Simulation summary

Calculations on the (1 1 0) surface plane of VCsCl₆ in F4̄3m, No. 216 (7.1 Å film) with LDA yield a calculated smallest direct gap of 0.992 eV.